DFT results

| compound | space group | method | remark | directional harmonic mean hole mass ⟨1/m$_h$*⟩⁻¹ [m_0] |
|---|---|---|---|---|
| CsVCl6 | C2/m | HSE06 | doubtful | 3.068 |